Task: estimate the SevenNet-l3i5 (machine-learned potential) result for BaOsGeO6 (P312).
Answer: bulk modulus 91 GPa

Task: estimate the M05-2X result for Al2Se5 (C2/m) (at p = 3 GPa).
Answer: calculated smallest direct gap 4.364 eV

Q: What does r2SCAN give for CaNiSi2 (P63/mmc)?
A: The volume is 17.2 Å³/atom.

Q: What does r2SCAN+D3(BJ) give for C10H12Sb2O4 (P-1)?
A: The calculated smallest direct gap is 3.644 eV.

In experiments on Cd3N2 (Sc2O3 type, Ia-3), the formation enthalpy is 38.6 kcal/mol (298 K).
Q: What does r2SCAN give for cadmium nitride (C2/m)?
A: The formation energy is 0.48 eV/atom.

Q: What does MACE-MPA-0 (machine-learned potential) give for FeHf3Rh2 (P4/mmm) ((001)-plane biaxial strain: +2.4%, cell clamped out of plane)?
A: The energy relative to the unstrained cell is 18.97 meV/atom and the mean in-plane stress, positive in tension is 7.213 GPa.

Q: What does rev-vdW-DF2 give for C10H14O4Pt (P-1) (remark: doubtful)?
A: The hole mass (harmonic mean over directions) is 2.551 m_e.

Measurements on unstrained Al2Ti (I41/amd) find a density of 3.512 g/cm³ (X-ray density). Measurements on unstrained Al2Ti (η, HfGa2 type, I41/amd) find a = 3.971 Å.
Q: What does r2SCAN give for HfGa2-type Al2Ti (ε_biax = -1.5% in the (001) plane)?
A: The lattice constant a is 3.890 Å, the lattice constant c is 24.35 Å, the density is 3.672 g/cm³, the mean distance to the nearest neighbour is 2.714 Å, the shortest distance from Ti to its first shell of neighbours is 2.716 Å and the longest distance from Ti to its first shell of neighbours is 3.005 Å.